{"formula": "Pd8Ga2S", "sg": "C2/m", "xc": "r²SCAN", "volume per atom [Å³ per atom]": 14.9}